At the r2SCAN with HSE06 band edges level, TaB on CdTe(001) (remark: this method failed its lab check) shows a Schottky barrier Φ_n of 0.58 eV and a Schottky barrier Φ_p of 0.66 eV.

At the r2SCAN with hybrid band edges level, an a-Si2Y2O7 gate dielectric on InGaAs2 (remark: a learned potential made the glass; this method failed its lab check) shows a conduction band offset (CBO, barrier for electrons) of 3.57 eV and a valence band offset (VBO, barrier for holes) of 3.207 eV.